First-principles data

amorphous In-Ga-Zn oxide (In:Ga:Zn = 2:1:1), O atom (bonded to 2 In and 2 Zn; 2.68 Å from the defect) at an O vacancy (charge 0; the missing O was bonded to 2 In, 1 Ga and 1 Zn; nearest metals Zn at 1.4 Å, In at 2.3 Å, In at 2.4 Å, Ga at 2.4 Å and Zn at 3.5 Å); HSE06 on r2SCAN geometries (remark: such values missed their lab check; a learned potential made the glass; it may ionize in a larger cell); quadrupole coupling C_Q of ¹⁷O: 2.06 MHz
non-crystalline InGaZnO4, O atom (bonded to 1 In, 2 Ga and 1 Zn; 3.96 Å from the defect) at interstitial H (charge -1; as a hydroxyl; nearest metals Zn at 2.4 Å, Zn at 2.4 Å, Zn at 2.5 Å, In at 2.7 Å and Ga at 2.8 Å); r²SCAN (remark: such values missed their lab check; a learned potential made the glass; metals trap two of the electrons, and in HSE06 such forms are almost never as stable as charge +1; includes a lasting rearrangement of the glass); quadrupole coupling C_Q of ¹⁷O: 2.98 MHz; field-gradient asymmetry η: 0.47
a-InZnO (In:Zn = 1:3), O atom (bonded to 2 In and 2 Zn; 3.65 Å from the defect) at an O vacancy holding one H (charge -1; as H on metal; the missing O was bonded to 4 Zn; nearest metals Zn at 1.3 Å, Zn at 1.7 Å, Zn at 1.7 Å, Zn at 2.8 Å and In at 3.3 Å); LAK on r2SCAN geometries (remark: such values missed their lab check; a learned potential made the glass; it may ionize in a larger cell; metals trap two of the electrons, and in HSE06 such forms are almost never as stable as charge +1; includes a lasting rearrangement of the glass); quadrupole coupling C_Q of ¹⁷O: -1.60 MHz
amorphous In-Ga-Zn oxide (In:Ga:Zn = 3:1:1), O atom (neighbours Ga at 1.85 Å (which has 4 O), In at 2.15 Å (6 O), In at 2.18 Å (6 O); 3.21 Å from the defect) at an O vacancy (charge 0; the missing O was bonded to 2 In and 1 Ga; nearest metals Ga at 1.6 Å, In at 1.9 Å, In at 2.6 Å, In at 3.5 Å and In at 3.7 Å); LAK on r2SCAN geometries (remark: such values missed their lab check; a learned potential made the glass; it may ionize in a larger cell); quadrupole coupling C_Q of ¹⁷O: 2.94 MHz; field-gradient asymmetry η: 0.80
non-crystalline Ga2O3, O atom (bonded to 3 Ga; 2.93 Å from the defect) at an O vacancy (charge +2; the missing O was bonded to 3 Ga; nearest metals Ga at 2.0 Å, Ga at 2.1 Å, Ga at 2.7 Å, Ga at 3.0 Å and Ga at 3.0 Å); HSE06 on r2SCAN geometries (remark: such values missed their lab check; a learned potential made the glass); quadrupole coupling C_Q of ¹⁷O: 5.76 MHz
a-InZnO (In:Zn = 5:1), O atom (bonded to 3 In; 2.86 Å from the defect) at an O vacancy holding two H (charge 0; as two H on metals; the missing O was bonded to 3 In; nearest metals In at 2.0 Å, In at 2.1 Å, In at 2.3 Å, In at 2.8 Å and In at 3.3 Å); LAK on r2SCAN geometries (remark: such values missed their lab check; a learned potential made the glass); quadrupole coupling C_Q of ¹⁷O: 5.28 MHz